First-principles data

Crystal; Space group; Theory; Formation energy [eV/atom]
trigonal ZrWSe₂Te₂; P-3m1, no. 164; rev-vdW-DF2; -0.48